Q: What does phonons alone in r2SCAN, at 300 K give for CaY2Se3 [P-3m1, no. 164]?
A: The conduction-electron mean free path at room temperature calculated with r2SCAN plus any correction for spin-orbit interaction is 4.5 nm and the phonon-limited electrical resistivity at room temperature (r2SCAN, including any spin-orbit correction) is 72.04 uOhm cm.

Q: What does phonons alone in r2SCAN, at 300 K give for Ti7B10N2 [P-6m2, no. 187]?
A: The conduction-electron mean free path at room temperature calculated with r2SCAN plus any correction for spin-orbit interaction is 11.7 nm and the intrinsic (phonon-limited) resistivity ρ at room temperature is 25.76 uOhm cm.

Task: estimate the phonons alone in r2SCAN, at 300 K result for Ti2AlC [R-3m].
Answer: conduction-electron mean free path at room temperature calculated with r2SCAN plus any correction for spin-orbit interaction 12.9 nm and phonon-limited electrical resistivity at room temperature (r2SCAN, including any spin-orbit correction) 14.45 uOhm cm

Q: What does phonons alone in r2SCAN, at 300 K give for Zr2ZnIn3 [Cmmm, no. 65]?
A: The conduction-electron mean free path at room temperature calculated with r2SCAN plus any correction for spin-orbit interaction is 9.1 nm and the phonon-limited electrical resistivity at room temperature (r2SCAN, including any spin-orbit correction) is 18.93 uOhm cm.